Q: What does PET-MAD-S 1.6 (machine-learned potential) give for B1-MoN (Fm-3m, no. 225)?
A: The relative total energy (P63mc phase taken as zero) is 424.2 meV atom⁻¹.